DFT results

Calculations on B1 AlN (pressurized to 6 GPa) with DFT (PBE) yield an electron effective mass of 0.42 m0.
With r2SCAN meta-GGA, we obtain for Au1 Cl6 K2 Sb1 (space group Fm3̄m) (lattice fixed to that of K₂AgSbCl₆) an avg. NN distance rNN of 2.857 Å and a ⟨dNN⟩ (Au site, 6-fold coordination) of 2.652 Å.